First-principles data

Crystal & Space group & Method & Result \\
\hline
Ag$_{2}$Cr$_{2}$O$_{7}$ & #2 & r2SCAN & Bader volume averaged over Ag sites 17.6 Å³; Bader volume averaged over Cr sites 7.1 Å³; Bader volume averaged over O sites 13.8 Å³ \\
AgCu$_{2}$TaS$_{4}$ & #111 & r2SCAN & Bader volume averaged over Ag sites 23.5 Å³; Bader volume averaged over Cu sites 14.1 Å³; Bader volume averaged over Ta sites 13.2 Å³; Bader volume averaged over S sites 29.4 Å³ \\
Ti$_{3}$MnCo$_{2}$ & #123 & r2SCAN & Bader volume averaged over Ti sites 9.8 Å³; Bader volume averaged over Mn sites 16.1 Å³; Bader volume averaged over Co sites 16.6 Å³ \\
Na2SrThTe4 & P2/m & r2SCAN+rVV10 & Bader volume averaged over Na sites 10.4 Å³; Bader volume averaged over Sr sites 20.0 Å³; Bader volume averaged over Th sites 24.2 Å³; Bader volume averaged over Te sites 51.7 Å³ \\